r²SCAN on PBEsol geometries run on TiN (Fm-3m), random substitution of titanium by aluminum, concentration 6% on the titanium sublattice, 2.9 per 100 sites overall finished: Fermi-level DOS per atom = 0.38 states/(eV atom)
LDA on PBEsol geometries run on IrAl (Pm-3m), randomly located hydrogen interstitial defects (H_i), concentration of 11.8 per 100 host sites (remark: a cell changed shape, which a film might not allow; not fully relaxed) finished: Fermi-level DOS per atom = 0.24 states/(eV atom)